According to r2SCAN meta-GGA, LaAu₃Al₂ (space group Cmmm) has a volume-normalized absorption cross section of a small nanosphere in water (400–700 nm) of 21 μm²/μm³ and a volume-normalized absorption cross section of a small nanosphere in water (700–1350 nm) of 6.3 μm²/μm³.

At the r2SCAN meta-GGA level, Zr₃CoZn (space group C2/m) shows a volume-normalized absorption cross section of a small nanosphere in water (400–700 nm) of 16 μm²/μm³ and a volume-normalized absorption cross section of a small nanosphere in water (700–1350 nm) of 4.0 μm²/μm³.

According to r2SCAN meta-GGA, LaRh12B6 (space group R-3m) has a volume-normalized absorption cross section of a small nanosphere in water (400–700 nm) of 13 μm²/μm³ and a volume-normalized absorption cross section of a small nanosphere in water (700–1350 nm) of 4.4 μm²/μm³.

At the r2SCAN meta-GGA level, HfCo4Cu (space group F-43m) shows a volume-normalized absorption cross section of a small nanosphere in water (400–700 nm) of 15 μm²/μm³ and a volume-normalized absorption cross section of a small nanosphere in water (700–1350 nm) of 3.6 μm²/μm³.

At the r2SCAN meta-GGA level, NiPdAuZn (space group F4̄3m) shows a volume-normalized absorption cross section of a small nanosphere in water (400–700 nm) of 18 μm²/μm³ and a volume-normalized absorption cross section of a small nanosphere in water (700–1350 nm) of 6.2 μm²/μm³.

At the r2SCAN meta-GGA level, Y₃Pd₃Cu₂ (space group Cmcm) shows a volume-normalized absorption cross section of a small nanosphere in water (400–700 nm) of 20 μm²/μm³ and a volume-normalized absorption cross section of a small nanosphere in water (700–1350 nm) of 5.5 μm²/μm³.

At the r2SCAN meta-GGA level, BaNbTeO6 (space group P-31c) shows a volume-normalized absorption cross section of a small nanosphere in water (400–700 nm) of 9.7 μm²/μm³ and a volume-normalized absorption cross section of a small nanosphere in water (700–1350 nm) of 1.5 μm²/μm³.

According to r2SCAN meta-GGA, La₂Pd₄Sn₃Sb (space group P4̄m2) has a volume-normalized absorption cross section of a small nanosphere in water (400–700 nm) of 22 μm²/μm³ and a volume-normalized absorption cross section of a small nanosphere in water (700–1350 nm) of 7.4 μm²/μm³.

At the r2SCAN meta-GGA level, Pd4PtCu3 (space group Immm) shows a volume-normalized absorption cross section of a small nanosphere in water (400–700 nm) of 18 μm²/μm³ and a volume-normalized absorption cross section of a small nanosphere in water (700–1350 nm) of 3.4 μm²/μm³.

According to r2SCAN meta-GGA, ScInSn₂ (space group P4/mmm) has a volume-normalized absorption cross section of a small nanosphere in water (400–700 nm) of 16 μm²/μm³ and a volume-normalized absorption cross section of a small nanosphere in water (700–1350 nm) of 3.0 μm²/μm³.

At the r2SCAN meta-GGA level, ErRh₃Si₂ (space group Imma) shows a volume-normalized absorption cross section of a small nanosphere in water (400–700 nm) of 16 μm²/μm³ and a volume-normalized absorption cross section of a small nanosphere in water (700–1350 nm) of 5.0 μm²/μm³.

According to r2SCAN meta-GGA, Sc₄Ir₂Cu (space group R3̄m) has a volume-normalized absorption cross section of a small nanosphere in water (400–700 nm) of 17 μm²/μm³ and a volume-normalized absorption cross section of a small nanosphere in water (700–1350 nm) of 6.7 μm²/μm³.